Simulation summary

| Crystal | Symmetry | Functional | Remark | ΔHf [eV atom⁻¹] |
|---|---|---|---|---|
| BaPbSn2O6 | P4/mmm | PBEsol+D3(BJ) | doubtful: it includes the strain energy of another functional's geometry | -2.0 |
| hexagonal VHI | P63/mmc | SevenNet-0 (machine-learned potential) | - | 0.0 |
| cubic Zr3Cd | Pm-3m | PET-OMat-S (machine-learned potential) | - | -0.1 |
| hexagonal Ti2WC2Si | P63mc | PW91 | doubtful: it includes the strain energy of another functional's geometry | -0.7 |